DFT results

Within r²SCAN+D4, chalcopyrite cadmium silicon arsenide is found to have an enthalpy of formation of -0.20 eV atom⁻¹. Experimentally, it has a formation enthalpy of -74.5 kJ/mol. Within r²SCAN+rVV10, Sc4Al2N (Cmmm, orthorhombic) is found to have an enthalpy of formation of -0.94 eV atom⁻¹. Within r²SCAN, CaPt3Ge (P4mm) is found to have an enthalpy of formation of -0.84 eV atom⁻¹. BeGeAs2 (I-42d, tetragonal) was studied in r²SCAN+rVV10, where its enthalpy of formation equals -0.24 eV atom⁻¹.